1. ReMoS2Te2, freestanding sheet: r²SCAN (remark: doubtful) E_vac − E_F 3.72 eV
2. TiSSe, freestanding sheet, on the lattice of MoSSe: GGA-PBEsol E_vac − E_F 5.66 eV
3. ZrCl, sheet: GGA-PBEsol E_vac − E_F 3.85 eV
4. tantalum disulfide, freestanding sheet, +3.2% biaxial strain in its plane: LDA E_vac − E_F 5.28 eV
5. carbon, freestanding sheet: LDA E_vac − E_F 4.65 eV
6. NbLuS6, freestanding sheet: r²SCAN E_vac − E_F 6.12 eV
7. tantalum ditelluride, freestanding sheet: LDA E_vac − E_F 5.16 eV
8. ZrSnSe2Te2, sheet, +1.2% uniaxial strain along a shortest lattice vector: GGA-PBE E_vac − E_F 5.29 eV
9. Ga2SeTe2, freestanding sheet, on the lattice of Sb2SeTe2: LDA E_vac − E_F 5.56 eV
10. NbWTe4, freestanding sheet: GGA-PBEsol E_vac − E_F 4.99 eV
11. tantalum diselenide, freestanding sheet: GGA-PBEsol E_vac − E_F 4.70 eV
12. titanium trichloride, freestanding sheet: GGA-PBEsol E_vac − E_F 5.12 eV
13. niobium diselenide, freestanding sheet, +1.5% uniaxial strain in its plane, at right angles to a shortest lattice vector, other dimensions held: optB88-vdW E_vac − E_F 5.72 eV
14. H2FeO2, sheet: LDA E_vac − E_F 1.42 eV
15. SnSTe, freestanding sheet, -0.5% biaxial strain in its plane: LDA (remark: doubtful) E_vac − E_F 5.95 eV
16. iron(II) bromide, freestanding sheet, +3% biaxial strain in its plane: RPBE E_vac − E_F 5.31 eV
17. GeSe2, sheet: AM05 E_vac − E_F 5.50 eV
18. tin diselenide, freestanding sheet: GGA-PBEsol E_vac − E_F 5.69 eV
19. nickel oxide, freestanding sheet, +1.2% uniaxial strain in its plane, at right angles to a shortest lattice vector: GGA-PBEsol E_vac − E_F 4.99 eV
20. NbSSe, freestanding sheet, +4.5% uniaxial strain in its plane, at right angles to a shortest lattice vector: LDA (remark: doubtful) E_vac − E_F 5.92 eV
21. ZrSnSSe3, sheet, +1.2% uniaxial strain along a shortest lattice vector: vdW-DF-C09 E_vac − E_F 6.00 eV
22. ZrSeTe, freestanding sheet, +2% uniaxial strain in its plane, at right angles to a shortest lattice vector: GGA-PBEsol E_vac − E_F 4.97 eV
23. GeBiSbS4, sheet, +2% uniaxial strain in its plane, at right angles to a shortest lattice vector: rev-vdW-DF2 (remark: doubtful) E_vac − E_F 6.31 eV
24. SnVS2Se2, freestanding sheet: HSE (remark: doubtful: this k-mesh is coarse for a metal) E_vac − E_F 6.07 eV
25. Sb, sheet, -1% biaxial strain in its plane: GGA-PBEsol (remark: doubtful) E_vac − E_F 3.79 eV
26. Ta2PdS3Se3, freestanding sheet, +1.2% uniaxial strain in its plane, at right angles to a shortest lattice vector: GGA-PBEsol (remark: doubtful) E_vac − E_F 5.47 eV
27. HfPtS2Te2, sheet, +3% uniaxial strain in its plane, at right angles to a shortest lattice vector: optB86b-vdW (remark: doubtful) E_vac − E_F 4.71 eV
28. ReMoS4, freestanding sheet: LDA E_vac − E_F 4.75 eV
29. WNbSe4, freestanding sheet, on the lattice of NbWS4: r²SCAN E_vac − E_F 5.53 eV
30. Mo2TiS6, freestanding sheet: GGA-PBE E_vac − E_F 5.68 eV
31. CrBi2S2Te2, sheet, +1.5% biaxial strain in its plane: GGA-PBE (remark: doubtful) E_vac − E_F 4.11 eV
32. PbSnSe3, sheet: rev-vdW-DF2 (remark: doubtful) E_vac − E_F 5.96 eV